Computed values

Task: estimate the PBEsol result for CoPtSi4 (P4/mmm) (remark: doubtful: the cell and its end members may not have kept one structure).
Answer: mixing enthalpy with respect to Fm-3m CoSi2 and Fm-3m PtSi2 -13.06 meV per atom